First-principles data

intermetallic LaPt$_4$Ni (P-31m, no. 162), neutral vacancy on the La sublattice (next to 6 Ni and 12 Pt), 36-site supercell | r²SCAN+SOC | electronic density of states near the Fermi level (within about 0.4 eV): 0.777 states/eV per atom
Hf5Si4 (P41212), As substituting for Si (site 1 of 2), 1 in 16 | r²SCAN | electronic density of states near the Fermi level (within about 0.4 eV): 0.457 states/eV per atom
intermetallic Zr$_2$PdNi$_3$Al$_2$ (P3m1, no. 156), Ge-for-Al substitution (next to 3 Ni and 3 Pd), substitution level 1/8 | r²SCAN | electronic density of states near the Fermi level (within about 0.4 eV): 0.549 states/eV per atom
Ba2Ti2O5 (P4/mmm), Mn substituting for Ti, 1 in 8 | GGA-PBEsol | electronic density of states near the Fermi level (within about 0.4 eV): 0.353 states/eV per atom | spin polarisation of the electronic states near the Fermi level: -4.74 % | net spin magnetic moment per cell: 2.557 μB | maximum local spin moment: 3.739 μB
intermetallic Ca$_2$MnPd$_9$ (P4/mmm, no. 123), neutral vacancy on the Pd sublattice (site 3 of 4), 24-site supercell | DFT-LDA | electronic density of states near the Fermi level (within about 0.4 eV): 0.819 states/eV per atom | spin polarisation of the electronic states near the Fermi level: 1.07 % | net spin magnetic moment per cell: 8.911 μB | maximum local spin moment: 3.742 μB
titanium selenide Ti$_5$Se$_4$ (I4/m, no. 87), La-for-Ti substitution (7-fold site), x_La = 6.67% | r²SCAN | electronic density of states near the Fermi level (within about 0.4 eV): 0.757 states/eV per atom
barium gold silicide BaAu$_3$Si (I4mm, no. 107), neutral vacancy on the Au sublattice (9-fold site), 25-site supercell | MGGAC | electronic density of states near the Fermi level (within about 0.4 eV): 0.364 states/eV per atom
intermetallic Sr$_2$MgIr$_4$Sn$_3$ (P-4m2, no. 115), Al-for-Sn substitution (5-fold site), x_Al = 16.7% | r²SCAN | electronic density of states near the Fermi level (within about 0.4 eV): 0.376 states/eV per atom
YAsTe (P4/nmm, no. 129), neutral vacancy on the Te sublattice, 48-site supercell | GGA-PBEsol | electronic density of states near the Fermi level (within about 0.4 eV): 0.262 states/eV per atom
CsCl-type CoSi | r²SCAN+rVV10 | electronic density of states near the Fermi level (within about 0.4 eV): 0.495 states/eV per atom | spin polarisation of the electronic states near the Fermi level: -64.33 % | maximum local spin moment: 0.960 μB
intermetallic Ru$_2$CoAl$_3$ (Fmmm, no. 69), Ga-for-Al substitution (next to 2 Co and 6 Ru), substitution level 1/12 | SCAN+rVV10 | electronic density of states near the Fermi level (within about 0.4 eV): 0.552 states/eV per atom
B2 PdAl (Pm-3m), Ga substituting for Pd, 1 in 16 | TM | electronic density of states near the Fermi level (within about 0.4 eV): 0.307 states/eV per atom
HfCo4Ag (F-43m), Cu substituting for Ag, 1 in 4 | HSE | electronic density of states near the Fermi level (within about 0.4 eV): 0.397 states/eV per atom | spin polarisation of the electronic states near the Fermi level: -14.96 % | net spin magnetic moment per cell: 25.89 μB | maximum local spin moment: 1.963 μB
Hf$_4$Zr$_8$Nb$_4$CN$_{15}$ (Cm, no. 8) | OFR2 | electronic density of states near the Fermi level (within about 0.4 eV): 0.368 states/eV per atom
zirconium gallium nitride Zr$_2$GaN (P6$_3$/mmc, no. 194), neutral vacancy on the Ga sublattice, 32-site supercell | r²SCAN+SOC | electronic density of states near the Fermi level (within about 0.4 eV): 0.403 states/eV per atom
intermetallic ScHfMo$_4$ (F-43m, no. 216), neutral vacancy on the Sc sublattice, 24-site supercell | r²SCAN | electronic density of states near the Fermi level (within about 0.4 eV): 0.920 states/eV per atom
intermetallic Ru$_2$Al$_3$ (I4/mmm, no. 139) | r²SCAN+rVV10 | electronic density of states near the Fermi level (within about 0.4 eV): 0.288 states/eV per atom
uranium aluminum silicide U$_3$Al$_2$Si$_3$ (I4cm, no. 108), Nb-for-U substitution (10-fold site), substitution level 1/12 | GGA-PBEsol | electronic density of states near the Fermi level (within about 0.4 eV): 1.604 states/eV per atom | spin polarisation of the electronic states near the Fermi level: 10.53 % | net spin magnetic moment per cell: 2.235 μB | maximum local spin moment: 1.302 μB
platinum palladium telluride Pt$_3$PdTe$_8$ (C2/m, no. 12), P-for-Te substitution (site 1 of 3), substitution level 1/24 | GGA-PBEsol | electronic density of states near the Fermi level (within about 0.4 eV): 0.392 states/eV per atom
orthorhombic LaTiO$_3$ (Pnma, no. 62), Sn-for-Ti substitution, substitution level 1/8 | HSE (remark: doubtful: the cells may be in different spin or electronic states, so their differences needn't come from the stated change) | electronic density of states near the Fermi level (within about 0.4 eV): 0.309 states/eV per atom
A15 V3Pt (Pm-3n) | HSE03 | electronic density of states near the Fermi level (within about 0.4 eV): 0.856 states/eV per atom | shear modulus (VRH average): 120.8 GPa | polycrystalline Young's modulus (Hill): 311.6 GPa | C11: 466.4 GPa | C12: 136.5 GPa | C44: 97.95 GPa
nickel arsenide Ni$_5$As$_2$ (C2/c, no. 15) | r²SCAN | electronic density of states near the Fermi level (within about 0.4 eV): 0.630 states/eV per atom
intermetallic VCr$_2$Mn$_3$ (P4/mmm, no. 123), W-for-Cr substitution, substitution level 1/8 | GGA-PBEsol | electronic density of states near the Fermi level (within about 0.4 eV): 1.312 states/eV per atom
intermetallic VPd$_3$ (Pm-3m, no. 221) | HSEsol (remark: not the ground state; doubtful: the run may have ended in a false, metastable or unconverged electronic or spin state) | electronic density of states near the Fermi level (within about 0.4 eV): 0.717 states/eV per atom | spin polarisation of the electronic states near the Fermi level: 45.74 % | maximum local spin moment: 2.002 μB